Computed values

formula  space group  method  average volume per atom [Å^3/atom]
Y3LiCu2  P4/mmm, tetragonal  DFT (r2SCAN)  22.4
KScSeTe  R3m, rhombohedral  DFT (PBEsol)  28.1
Cr3Pd2  Fmmm  rMS-RPBEl  12.8
PtPbSeTe  Amm2, orthorhombic  r2SCAN+rVV10  24.4